{"formula": "HfCu2P2", "sg": "P-3m1", "xc": "r2SCAN", "plasma energy [eV]": 2.6, "root mean square Fermi speed [×10⁶ m/s]": 0.63, "states of both spins at Fermi level [per eV per atom]": 0.10, "electron phonon coupling lambda": 0.13, "transport electron phonon coupling": 0.15, "phonon energy below which half of the transport coupling lies [meV]": 15}